Cu4 Hf1 Te4 in #215
functional: r2SCAN
magnetic moment: 0.0 μB/atom